{"formula": "AlB₃N₂As₂", "sg": "Cm", "xc": "r2SCAN", "computed smallest direct gap [eV]": 0.367}
{"formula": "TeSi3O8", "sg": "C2", "xc": "r2SCAN", "computed smallest direct gap [eV]": 4.271}
{"formula": "Mg₈S₇Se", "sg": "P3m1", "case": "+0.5% uniaxial strain along [1-100]", "xc": "HSE06@PBE", "computed smallest direct gap [eV]": 3.506}
{"formula": "La₄Y₂O₉", "sg": "C2/m", "xc": "PBEsol", "computed smallest direct gap [eV]": 3.963}
{"formula": "SnGe₃C₄", "sg": "P3m1", "xc": "GLLB-SC", "computed smallest direct gap [eV]": 2.858}
{"formula": "wurtzite CuI", "case": "+3% uniaxial strain along [0001], other dimensions held", "xc": "MS2", "computed smallest direct gap [eV]": 1.343, "expt.": "unstrained CuI (sphalerite, F-43m): band gap = 3.06 eV (298 K)"}
{"formula": "HfSSe", "sg": "P2/m", "case": "-1% uniaxial strain along [001]", "xc": "GW (G0W0@LDA)", "computed smallest direct gap [eV]": 1.173}
{"formula": "LiCuIBr", "sg": "P3m1", "xc": "HSE06", "computed smallest direct gap [eV]": 3.295}